Calculated properties

Calculations on tetragonal Co4AgAl5 [P4/mmm, no. 123] with PBEsol yield a calculated E_gap of 0.00 eV.

Calculations on Y4PAsSb2 [P2/m] with PET-OMAD-S (machine-learned potential) yield a bulk elastic modulus of 73 GPa.

Calculations on BaTa2Se2S4 [Cm] (at 2 GPa) with MACE-MPA-0 (machine-learned potential) yield a volume of 26.9 Å³ per atom.

Calculations on Pd4Cu5 [Immm] with r2SCAN yield a Debye temperature Θ_D from the average sound velocity of 322.9 K.

Calculations on monoclinic MgZr2N [C2/m, no. 12] with PET-OMat-S (machine-learned potential) (remark: doubtful) yield a volume of 18.1 Å³ per atom.

With LDA, we obtain for triclinic C7H6IN3O4S2 [P1, no. 1] (remark: doubtful: it includes the strain energy of another functional's geometry) a formation enthalpy of -0.44 eV atom⁻¹.

With SevenNet-0 (machine-learned potential), we obtain for hexagonal ScFeSb [P63mc, no. 186] (remark: doubtful: it relaxed to a cell whose proportions differ from the given one's by over 8%) a wavenumber of the lowest-lying optical phonon at the Brillouin zone centre (negative if imaginary) of 80.35 1/cm.

Calculations on triclinic Hf2NbVN4 [P-1, no. 2] (P-1-ordered, unlike-pair fraction 80%) with r2SCAN+SOC yield a N(E) within ~0.4 eV of E_F of 0.219 states/eV per atom.

Calculations on tetragonal Ca2IrNi3P4 [P-4m2, no. 115] (under 4 GPa) with PBEsol yield a volume of 14.0 Å³ per atom.

With HSE06, we obtain for Y4SnSbS2 [P2/m] (-0.8% biaxial strain in the (010) plane) a N(E) within ~0.2 eV of E_F of 0.261 states/eV per atom, a ΔE vs. the undeformed cell of 1.358 meV/atom and an average in-plane stress (tensile positive) of -1.103 GPa.

With LDA (VWN), we obtain for Pb5SnS5Te [P3m1] a N(E) within ~0.4 eV of E_F of 0.091 states/eV per atom.

With PBEsol, we obtain for tetragonal VIr [P4/mmm, no. 123] (lattice parameters set to VCu values) an average nearest-neighbour interatomic distance of 2.450 Å and a ⟨d⟩ from the Ir site to its 12 NNs of 2.584 Å.

Calculations on LaY2Sc3O9 [Cm] (on the lattice of LaY2Lu3O9) with PBE0 yield a calculated E_gap of 5.46 eV.

With LDA, we obtain for monoclinic C10H8N2 [P21/c, no. 14] a calculated E_gap of 3.13 eV.

Calculations on CaSn2Se3 [P-3m1] with LDA (remark: doubtful: the gap is so narrow that the bands may be inverted) yield an electron effective mass m* of 0.14 mₑ.

Calculations on NbRu5CoAl5 [I-4m2] with SevenNet-l3i5 (machine-learned potential) yield a Hill shear modulus of 69.19 GPa, a VRH Young's modulus of 187.2 GPa, a stiffness matrix element C11 of 302.5 GPa, a stiffness matrix element C12 of 155.7 GPa, a stiffness matrix element C13 of 170.1 GPa and a stiffness matrix element C33 of 315.4 GPa.

With LDA, we obtain for hexagonal CaPdP [P63/mmc, no. 194] ((10-10) biaxial strain, ε = +2%) a calculated E_gap of 0.00 eV.

Calculations on BaP2O4H4 [Ccce] (-0.5% uniaxial strain along [001]) with HSE06+D3(BJ) yield a calculated E_gap of 6.56 eV.

Calculations on trigonal MoSnO2 [P3m1, no. 156] with MS-B86bl yield a N(E) within ~0.2 eV of E_F of 0.431 states/eV per atom and a ⟨v_F⟩ of 5.874 10⁵ m/s.

Calculations on LaIrSbO6 [P312] with vdW-DF2 yield a N(E) within ~0.2 eV of E_F of 0.551 states/eV per atom, a spin polarization near the Fermi level of -80.10 % and a max. atomic spin moment m_s of 0.590 μB.

With LDA, we obtain for tetragonal BaAlInPo4 [P4222, no. 93] an electron effective mass m* of 0.23 mₑ.

With r2SCAN, we obtain for Pd2CuGe [Fm-3m] (on the lattice of Pd2CuSn) a N(E) within ~0.2 eV of E_F of 0.506 states/eV per atom and a ⟨v_F⟩ of 6.752 10⁵ m/s.

Calculations on Mg2Sc6O [Fm-3m] (-1.2% biaxial strain in the (001) plane) with MACE-MPA-0 (machine-learned potential) yield a ΔE vs. the undeformed cell of 1.221 meV/atom and an average in-plane stress (tensile positive) of -0.805 GPa.

With PBEsol, we obtain for double perovskite Ba2CuOsO6 ((001) biaxial strain, ε = -4.5%) a magnetic moment per atom of 0.12 μB/atom.

Calculations on monoclinic Sb2As2Te3 [Pm, no. 6] (under 1.5 GPa) with rev-vdW-DF2 yield a N(E) within ~0.4 eV of E_F of 0.198 states/eV per atom.

Calculations on Co2Pt3Ni2 [R3m] with PBEsol yield a lattice constant a of 2.644 Å, a cell parameter along the c axis of 44.20 Å, a density of 15.27 g cm⁻³ and an average nearest-neighbour interatomic distance of 2.538 Å.

Calculations on tetragonal ordered Ga0.6Al0.4As [I-4m2, no. 119] (under uniaxial strain of +1.5% in the [100] direction) with PBEsol yield a calculated E_gap of 0.81 eV. In experiments on Ga0.6Al0.4As (alloy, F-43m), the band gap is 1.92 eV (film, 296 K, band-edge photoluminescence peak energy, composition by AES).

With SOGGA11, we obtain for rhombohedral Mn2Ni3 [R-3m, no. 166] ((10-10) biaxial strain, ε = -2.4%) (remark: doubtful) a magnetic moment per atom of 0.20 μB/atom.

Calculations on monoclinic Pb3Sn3Se4Te2 [C2/m, no. 12] with PBEsol yield a volume of 29.0 Å³ per atom.

With rev-vdW-DF2, we obtain for VSn2PtS8 [P2/m] (-3.6% uniaxial strain along [100], other dimensions held) a N(E) within ~0.4 eV of E_F of 0.307 states/eV per atom, a spin polarization near the Fermi level of 55.78 %, a max. atomic spin moment m_s of 1.075 μB, a ΔE vs. the undeformed cell of 11.88 meV/atom and a uniaxial tensile stress (negative in compression) of -5.157 GPa.

Calculations on tetragonal La2TaPt4Si3 [P-4m2, no. 115] with PBEsol yield a stiffness matrix element C33 of 211.3 GPa, a stiffness matrix element C44 of 66.04 GPa, a Voigt-Reuss-Hill Poisson ratio ν_VRH of 0.356, a longitudinal wave velocity of the polycrystalline aggregate of 4.399 km s⁻¹, a transverse acoustic velocity v_T in polycrystalline form of 2.080 km s⁻¹ and a Debye temperature Θ_D from the average sound velocity of 263.1 K.

Calculations on δ-K3AlF6 (starting from the Immm structure) with DSH yield a calculated lowest direct band-gap energy E_dir of 12.89 eV.